Simulation summary

| Compound | Space group | System | Theory | Remark | Result |
|---|---|---|---|---|---|
| neutral complex [MoO₂(C₂H₃O₂)(OH)(H₂O)₂] in water | - | distorted octahedral, singlet, ligand bound by 1 carboxyl O; ligand, in any protonation state: acetate | ωB97M-V/SMD//B3LYP-D4 with no outer waters | - | Mo–O(carboxyl) Wiberg bond index 0.48; molybdenum–oxo Wiberg bond order (WBO) 1.76; Wiberg bond order of the Mo–hydroxide bond 0.80; lowest Mo–OH2 Wiberg bond index 0.18; highest WBI among the Mo–H2O bonds 0.21 |
| gas-phase reaction Zn(SiH3)2 → Zn(SiH3) + SiH3 | - | - | a collision-limit estimate on ωB97M-V//PBE0-D3(BJ) | not checked against measurements | log10 of the upper limit to the high-pressure-limit rate constant (s⁻¹) at 200 °C -12.5; log10 of the upper limit to the high-pressure-limit rate constant (s⁻¹) at 300 °C -7.1; log10 of the upper limit to the high-pressure-limit rate constant (s⁻¹) at 400 °C -3.3 |
| one Y atom on free-standing pristine monolayer 1H-MoTe2 | - | - | r²SCAN+rVV10 | this method missed its lab check | binding energy at the global-minimum site with respect to the free atom, positive if bound 3.28 eV; energy at the top of the pass-through barrier, relative to the atom far from the sheet -1.15 eV; adsorption energy at the most stable site relative to bulk Y, negative if more stable than the bulk 1.05 eV; ΔE_TS for passing through the sheet (ref. bulk Y) 3.19 eV |
| ZnInGaO₄ (zinc indium gallium oxide) | #160 | V_O, ordered structure, O site coordinated by 1 Ga and 3 In, +2 charge state, electron-phonon scattering neglected, directionally averaged | PBEsol (partly with r²SCAN force constants) + T-matrix and Boltzmann transport | the same calculation in r2SCAN missed its lab check on dopants that give free carriers; the defect's scattering is probably a little low; the real, disordered material conducts heat much less well; a lower structure may have been missed; this charge state may not be the stable one | n_defect for a 10% reduction in κ_L at 300 K 5.1e+19 per cm³ |